First-principles data

- Y3Ge3Si2 [P-62m]: r2SCAN crystal density 5.38 g/cm3, energy relative to competing phases 6 meV atom⁻¹, energy of cohesion 4.91 eV/atom, density of states at the Fermi energy 0.48 per eV per atom